Computed values

* tetragonal MoBaN2 [P4/nmm, No. 129], keeping the BaSnN2 lattice: HSE06 near-Fermi-level density of states (DOS, window half-width ≈ 0.2 eV) 0.382 states/eV per atom
* tetragonal PbW4La2SiGe2C2 [I4mm, No. 107]: r2SCAN near-Fermi-level density of states (DOS, window half-width ≈ 0.4 eV) 0.440 states/eV per atom, highest Gamma-point phonon wavenumber of the calculated cell 697.8 1/cm, mixing energy relative to La2W4SiGe3C2 and La2W4Pb3SiC2 in the I4mm structure -1.367 meV atom⁻¹
* tetragonal GaNi2 [I4/mcm, No. 140], at 8 GPa: HSE06 near-Fermi-level density of states (DOS, window half-width ≈ 0.2 eV) 0.415 states/eV per atom
* Ta4Pd5Pt [Cmmm]: HSE12 near-Fermi-level density of states (DOS, window half-width ≈ 0.2 eV) 0.447 states/eV per atom
* tetragonal CuNa2AsS4 [I-42m, No. 121]: PBEsol heat of formation -0.50 eV/atom
* triclinic ordered CaC2N2Se0.5S1.5 [P1, No. 1]: r2SCAN (remark: doubtful: the cell and its end members may not have kept one structure) mixing energy relative to CaC2N2S2 and CaC2N2Se2 in the C2/c structure 1.879 meV atom⁻¹
* rhombohedral CuCaF6 [R-3, No. 148]: r2SCAN (remark: doubtful: two programs disagree under PBEsol) a-axis length 5.017 Å
* delta′-Ti2N, +1% (001) biaxial strain: PET-OMat-S (machine-learned potential) strain-induced change in total energy 3.584 meV atom⁻¹, mean in-plane stress (negative in compression) 4.364 GPa